Calculated properties

compound, space group, functional, energy separation between the two highest valence bands [eV]
C15H12Cl2O2, P-1, r2SCAN+rVV10, 0.14
GaInZnSeS3, P1, r²SCAN, 0.01
RbKO2H2, I4/m, r²SCAN, 0.05
ZrMgBi2O6, R3, r²SCAN, 0.01
BaH2O, P4/nmm, r²SCAN, 0.62
FrAgGeF6, P312, r²SCAN, 0.00
SrK2AsS4, P1, r2SCAN+rVV10, 0.06
InKRb2Cl4, P2/m, r2SCAN+rVV10, 1.86
TaPbF7, P21/m, r²SCAN, 0.03
Cs2Zn5(HPO4)6·4H2O, P-1, r2SCAN+rVV10, 0.01
Al2O3 (alumina), C2/c, r²SCAN, 0.08
HfSi2O6, C2/c, r²SCAN, 0.00